1. extra hydrogen atom in an interstitial position near the boundary between Al₂O₃ (amorphous) and MoS₂ (monolayer), distance to interface 1 = 1.0 Å, in a-Al₂O₃, CN(O) = 1 at q = +1, CN(S) = 1 at q = -1: HSE06+D3(BJ) (remark: one site in one model; one charge is only metastable; not converged with the cell's size; its depth differs with its charge; this method missed its lab check) thermodynamic charge transition level ε(+1/-1) relative to the valence band maximum of monolayer MoS₂ 2.77 eV, (+1/-1) defect level below EC of 1L MoS₂ -0.65 eV, +1/-1 trap level above the valence band edge of amorphous Al₂O₃ 3.35 eV, depth of the (+1/-1) defect level below the conduction band edge of amorphous Al₂O₃ 2.09 eV
2. S substituting for O near the interface of amorphous HfO₂ on single-layer MoS₂, 0.9 Å deep in the a-HfO₂ layer measured from interface 2, bonded to 3 Hf: HSE06+D3(BJ) (remark: one site in one model; a metastable level; a nearby site is lower; a lower state of another sort isn't counted; includes a wider rearrangement of the stack; this method missed its lab check) thermodynamic charge transition level ε(+2/+1) relative to the valence band maximum of monolayer MoS₂ 2.12 eV, (+2/+1) defect level below EC of 1L MoS₂ 0.00 eV, +2/+1 trap level above the valence band edge of amorphous HfO₂ 3.03 eV, depth of the (+2/+1) defect level below the conduction band edge of amorphous HfO₂ 2.53 eV
3. an O vacancy near the interface of amorphous SiO2 on monolayer MoS2, 3.5 Å into the amorphous SiO2 from interface 2, at a site bonded to 2 Si: HSE06+D3(BJ) (remark: one site in one model; a metastable level; includes a wider rearrangement of the stack; not converged with the cell's size; this method missed its lab check) thermodynamic charge transition level ε(+2/+1) relative to the valence band maximum of monolayer MoS₂ 0.71 eV, (+2/+1) defect level below EC of 1L MoS₂ 1.41 eV, +2/+1 trap level above the valence band edge of amorphous SiO₂ 3.46 eV, depth of the (+2/+1) defect level below the conduction band edge of amorphous SiO₂ 4.01 eV, thermodynamic charge transition level ε(+1/0) relative to the valence band maximum of monolayer MoS₂ 0.01 eV, (+1/0) defect level below EC of 1L MoS₂ 2.11 eV